Calculated properties

Fr3Sn2Br7 in I4/mmm / r2SCAN+rVV10 / average Fr Bader charge 0.87 e / average Sn Bader charge 1.17 e / average Br Bader charge -0.71 e
cubic PrZn in Pm-3m, cubic / r2SCAN / praseodymium 5d density of states at the Fermi energy per eV per praseodymium atom 1.68 / zinc 3d density of states at the Fermi energy per eV per zinc atom 0.019
tetragonal Sr$_2$AlHO$_3$ in I4mm, tetragonal / HSE06 / theoretical E$_g$^dir 5.94 eV / theoretical fundamental gap including spin–orbit effects 5.25 eV
tetragonal YNiRuGa$_2$ in I-4m2, tetragonal / r2SCAN / interband contribution to ε$_2$ at 0.5 eV 56 / interband contribution to ε$_2$ at 0.75 eV 28 / interband contribution to ε$_2$ at 1 eV 31 / interband contribution to ε$_2$ at 1.25 eV 27 / interband contribution to ε$_2$ at 1.5 eV 24 / interband contribution to ε$_2$ at 2 eV 17
NaScNp2O8 in Cmmm / r2SCAN+U / enthalpy of formation -3.0 eV atom⁻¹
triclinic KSnS$_3$ in P-1, triclinic / r2SCAN+rVV10 shifted to the HSE06 gap / theoretical onset energy in excess of the band gap E$_g$ 0.21 eV / direct absorption edge (α = 10 μm⁻¹) 3.23 eV / direct absorption coefficient at 589 nm 0.00 per μm / theoretical maximum power conversion efficiency of a 0.5 μm thick solar cell from direct absorption 10.3 %
monoclinic Co$_2$Rh$_2$Pt in C2/m, monoclinic / r2SCAN / principal EFG component V$_{zz}$ at the Co site -1.95 ×10²¹ V/m² / EFG asymmetry (Co) 0.73 / magnitude of C$_Q$(Co) 19.8 MHz / maximum cobalt nuclear quadrupole resonance (NQR) frequency 4.01 MHz / principal EFG component V$_{zz}$ at the Rh site -1.38 ×10²¹ V/m² / EFG asymmetry (Rh) 0.22
orthorhombic Bi$_3$GaSe$_6$ in Cmc2$_1$, orthorhombic / HSE06 / theoretical E$_g$^dir 1.65 eV / theoretical fundamental gap including spin–orbit effects 1.09 eV / theoretical minimum direct band gap with spin-orbit coupling 1.18 eV
monoclinic C$_{16}$H$_{10}$ClN$_3$O$_2$Zn in P2$_1$/m, monoclinic / r2SCAN / r2SCAN-calculated gap in the absence of spin-orbit effects 2.71 eV
rhombohedral Ba$_2$Cu$_6$GaSi in R-3m, rhombohedral / r2SCAN / principal EFG component V$_{zz}$ at the Si site 1.00 ×10²¹ V/m² / EFG asymmetry (Si) 0.00
orthorhombic K$_2$Co$_3$Se$_4$ in Fmmm, orthorhombic / r2SCAN / electron effective mass for density of states calculations 2.9 m0 / effective conduction band density of states (300 K) 1.2e+20 cm^-3 / gap to the next-higher conduction band in the same spin channel 0.19 eV / hole effective mass 6.8 m0 / density-of-states mass m$_d$* for holes 11 m0 / effective density of states at the valence band edge at room temperature 9.3e+20 cm^-3
tetragonal Ti$_2$CoPt$_2$CuAl$_2$ in P-4m2, tetragonal / r2SCAN / enthalpy of formation -0.8 eV atom⁻¹
rhombohedral LiScSeS in R3m, rhombohedral / r2SCAN shifted to the HSE06 gap / refractive index n (λ → ∞) 2.53 / ε$_∞$ 6.38 / index of refraction at 589 nm 2.72 / optical anisotropy Δn in the long-wavelength limit 0.169 / optical anisotropy Δn (589 nm) 0.252 / direct absorption edge (α = 1 μm⁻¹) 3.16 eV
orthorhombic Ta$_2$Pd$_3$S$_8$ in Pbam, orthorhombic / HSE06 / theoretical VBM–CBM gap 1.6 eV
tetragonal WCo$_8$ in I4/mmm, tetragonal / r2SCAN + SOC / magnetocrystalline anisotropy coefficient -3.35 MJ/m³ / magnetocrystalline anisotropy (MCA) -0.27 meV per magnetic atom / spin part of the magnetisation 1.43 T
cubic MgNiIrIn in F-43m, cubic / r2SCAN / interband contribution to ε$_2$ at 0.5 eV 133 / interband contribution to ε$_2$ at 0.75 eV 42 / interband contribution to ε$_2$ at 1 eV 36 / interband contribution to ε$_2$ at 1.25 eV 23 / interband contribution to ε$_2$ at 1.5 eV 20 / interband contribution to ε$_2$ at 2 eV 16
rhombohedral ErHCl in R-3m, rhombohedral / r2SCAN+rVV10 / ε′(633 nm) 7.7 / imaginary part of the relative permittivity at 633 nm 4.7
tetragonal Ti$_2$NiIr$_2$CuAl$_2$ in P-4m2, tetragonal / r2SCAN / modulus of the Ni atomic spin moment with SO coupling 0.76 μB
trigonal RuIrF$_6$ in P312, trigonal / r2SCAN / net spin moment 0.0 μ_B/atom
MoCr2Pt9 in P4/mmm / r2SCAN / molybdenum 4d density of states at the Fermi energy per eV per molybdenum atom 1.16 / chromium 3d density of states at the Fermi energy per eV per chromium atom 1.41 / platinum 5d density of states at the Fermi energy per eV per platinum atom 0.87
orthorhombic ZrTa$_2$Ga in Cmcm, orthorhombic / r2SCAN / bare Drude plasma energy 4.38 eV / lowest bare plasma energy over all polarisations 2.61 eV / lowest bulk plasmon energy 19.25 eV / plasmonic FOM (−Re ε/Im ε) at 633 nm 0.04 / solar absorptivity of the opaque material 41 % / VLT (10 nm film) 27 %
rhombohedral Ti$_2$PS$_2$ in R-3m, rhombohedral / r2SCAN+rVV10 / interband contribution to ε$_2$ at 3 eV 10 / interband contribution to ε$_2$ at 5 eV 7.6
Ta2NbIr in Ama2 / r2SCAN / 5d-projected electron count per Ta site in the occupied bands 4.0 / occupied Ta 5d band center relative to the Fermi level -2.59 eV / 4d-projected electron count per Nb site in the occupied bands 4.3 / occupied Nb 4d band center relative to the Fermi level -2.57 eV / 5d-projected electron count per Ir site in the occupied bands 7.8 / occupied Ir 5d band center relative to the Fermi level -3.70 eV
YNi4B2 in P42/mnm / r2SCAN / intensity reflection coefficient at 450 nm 58 % / intensity reflection coefficient at 550 nm 59 % / intensity reflection coefficient at 633 nm 63 % / intensity reflection coefficient at 650 nm 63 %
La2Au2Zn15 in R-3m / r2SCAN / interband contribution to ε$_2$ at 3 eV 11 / interband contribution to ε$_2$ at 5 eV 6.0
orthorhombic Na$_4$AgBr$_5$ in Immm, orthorhombic / r2SCAN+rVV10 shifted to the HSE06 gap / refractive index n (λ → ∞) 1.78 / ε$_∞$ 3.18 / index of refraction at 589 nm 1.82 / optical anisotropy Δn in the long-wavelength limit 0.017 / optical anisotropy Δn (589 nm) 0.022 / Abbe value 32
rhombohedral Sr$_2$NiZn in R3m, rhombohedral / r2SCAN+rVV10 / plasma energy ħω_p 3.70 eV / v$_F$,rms 5.16 ×10⁵ m/s / ρλ 19.6 ×10⁻¹⁶ Ω m² / minimum plasma frequency 3.69 eV / highest plasma frequency ω$_p$ in any direction 3.73 eV / resistivity × MFP along the best axis 19.2 ×10⁻¹⁶ Ω m²
tetragonal ZrZn$_2$Sn in P4/mmm, tetragonal / r2SCAN / 4d-projected electron count per Zr site in the occupied bands 3.8 / occupied Zr 4d band center relative to the Fermi level -2.38 eV / 3d-projected electron count per Zn site in the occupied bands 10 / occupied Zn 3d band center relative to the Fermi level -7.79 eV / 5s-projected electron count per Sn site in the occupied bands 1.5 / occupied Sn 5s band center relative to the Fermi level -8.48 eV
BaRhGe in P4/nmm / r2SCAN+rVV10 / average volume per atom 28 A^3/atom
tetragonal Sr$_2$NiIr$_3$Sb$_4$ in P-4m2, tetragonal / r2SCAN / strontium 4d density of states at the Fermi energy per eV per strontium atom 0.37 / nickel 3d density of states at the Fermi energy per eV per nickel atom 0.83 / iridium 5d density of states at the Fermi energy per eV per iridium atom 0.60 / antimony 5s density of states at the Fermi energy per eV per antimony atom 0.030 / antimony 5p density of states at the Fermi energy per eV per antimony atom 0.36
BaCo2(AsO4)2 in P-1 / r2SCAN+U / 5p-projected electron count per Ba site in the occupied bands 5.9 / barycentre of the filled part of the Ba 5p band referenced to the valence band edge E$_v$ -10.96 eV / 3d-projected electron count per Co site in the occupied bands 7.2 / barycentre of the filled part of the Co 3d band referenced to the valence band edge E$_v$ -2.51 eV / 4s-projected electron count per As site in the occupied bands 0.5 / barycentre of the filled part of the As 4s band referenced to the valence band edge E$_v$ -8.91 eV
tetragonal La$_4$Mn$_3$RuSi$_4$ in P-4m2, tetragonal / r2SCAN / resistivity × MFP, worst axis 48.6 ×10⁻¹⁶ Ω m² / charge-current spin polarization P$_j$ 20 %